Simulation summary

monoclinic GeSi2N4 (space group P2_1/m), (010) surface plane, slab thickness = 4.4 Å | PBE0@PBE | valence band maximum below the vacuum level 7.15 eV